First-principles data

RPA@r2SCAN predicts that B2 W0.5Mo0.5 has an energy relative to the Cmmm structure of 1.08 meV/atom.
BEEF-vdW gives Ta2O5 in Cmmm (started as P2/m) an energy relative to the Cmmm structure of 0.00 meV/atom.